Calculations on AgBr (F-43m) (+1.5% biaxial strain in the (001) plane) with HSE06@PBE yield a calculated min. direct gap of 2.384 eV. In experiments on unstrained AgBr (phase not stated), the smallest direct gap is 4.44 eV (4.2 K, exciton peak plus binding energy, optical absorption).